At the PBE+D3(BJ) level, the neutral oxygen interstitial (O(i)) in Mo2S3Te (P3m1) (24-atom simulation cell) shows a max. displacement of host atoms of 0.448 Å. According to PBE, N substituting for C (site 3 of 6) in TaSiC2 (P3m1) (1 in 18) has a D(E) averaged from about 0.4 eV below to about 0.4 eV above EF of 0.342 states/eV per atom.